Computed values

Compound; Symmetry; Case; Theory; Result
ordered In0.6Al0.4As; Cm; Te replacing As (site 2 of 5), site fraction 1/15; PET-OMat-S+D3(BJ) (machine-learned potential); substitution energy E_sub 0.14 eV
Na2MgCl4; Pbam; (100) surface, 10.3 Å film; PET-MAD-S 1.6 (machine-learned potential); specific surface energy 0.40 J/m2